First-principles data

Q: What does LAK give for BiGe2InTe5 (space group P3m1) (remark: doubtful: the gap is so narrow that the bands may be inverted)?
A: The directionally averaged hole effective mass (harmonic mean) is 0.381 m_e.

Task: estimate the PBEsol result for Ga3AlO6 (space group Cm) (+2% equibiaxial strain in (010), other strain components zero).
Answer: directionally averaged hole effective mass (harmonic mean) 3.557 m_e, E_strain 9.430 meV/atom and half-trace of the in-plane stress tensor (compression negative) 8.004 GPa